{"compound": "CdZnSe2", "space_group": "P-4m2", "method": "GGA-PBEsol", "isotropic shear modulus μ (Hill approximation) [GPa]": 20.75, "VRH Young's modulus [GPa]": 55.61, "elastic constant C11 [GPa]": 90.67, "elastic constant C12 [GPa]": 31.93, "elastic constant C13 [GPa]": 49.97}
{"compound": "Bi₂Te₂Se", "system": "2D sheet, +1.6% equibiaxial in-plane strain", "method": "r²SCAN+D3(BJ)", "electron affinity (EA) [eV]": 4.71}